Calculated properties

CoCu (C2/m); EAM (force field); bulk modulus: 140 GPa
Mo₃S₄SeTe (Cm), I at the S position (IS) (site 1 of 4), site fraction 1/20; PBE+D3(BJ); substitution energy: 2.22 eV
Y₂Sc₅InN₈ (C222); r²SCAN; lattice constant a: 6.569 Å; lattice constant b: 9.240 Å; lattice constant c: 6.572 Å
KNaTaNbO6 (Pmmm); PBEsol; electron effective mass: 0.39 m_e
Ge₅C (P3m1), neutral C vacancy (VC), 24-atom simulation cell; PBEsol; density of states within about 0.4 eV of the Fermi level: 0.229 states/eV per atom
SnSi₄C₅ (P3m1); PBE; calculated widest gap near the Fermi level: 0.631 eV; calculated gap between filled and empty levels: 0.631 eV
ScGeSbTe4 (R3m), Mg substituting for Sb, 1 in 4; MACE-MPA-0 (machine-learned potential) (remark: doubtful: it includes the strain energy of another functional's geometry); substitution energy: -1.75 eV
WMnAs (P4/nmm), (100) surface plane, 9.4 Å thick film; PBEsol (remark: doubtful: it includes the strain energy of another functional's geometry); surface energy: 2.07 J/m2
Al4As3P (P-43m); PET-MAD-S 1.6+D3(BJ) (machine-learned potential); shear modulus (Hill average): 41.96 GPa; Young's modulus (Hill average): 105.5 GPa; highest zone-centre vibration of the computed cell: 400.8 cm⁻¹; energy of mixing from AlAs and AlP in the F-43m structure: 5.062 meV/atom; Poisson's ratio (Hill average): 0.257; Vickers hardness (empirical estimate): 6.336 GPa
rock-salt PbSe (Fm3̄m), (110) surface plane, 15.4 Å thick film; PBE; surface energy: 0.37 J/m2
SnSi₂Ge₃ (Imm2); SCAN (remark: doubtful: it includes the strain energy of another functional's geometry); formation energy: 0.07 eV/atom
ZrO₂ (P4₂/nmc); PBE; lattice constant a: 3.623 Å; lattice constant c: 5.280 Å; density: 5.905 g/cm³; mean distance to the nearest neighbour: 2.080 Å; shortest distance between two atoms: 2.080 Å [lab value: a = 5.11 Å (tetragonal, face-centred fluorite-type cell), density = 6.1 g/cm³ (tetragonal, theoretical density)]
hexagonal close-packed Ni, (101̄0) surface plane, 6.4 Å thick film; r2SCAN+rVV10; work function: 4.89 eV [lab value: Ni (Fm-3m): work function = 5.22 eV]
GeSi₃C₄ (P3m1), As at the C position (AsC) (site 1 of 4), site fraction 1/16; PET-OMat-S (machine-learned potential); substitution energy: 3.03 eV
Al₄PAs₂Sb (R3m), neutral As vacancy (VAs) (site 2 of 2), 32-atom supercell, referenced to the pure elements; MACE-MPA-0 (machine-learned potential); formation energy: 3.04 eV
Hf₂SSe₃ (P3̄m1); PET-OMat-S+D3(BJ) (machine-learned potential) (remark: without LO-TO splitting); highest zone-center phonon: 288 cm-1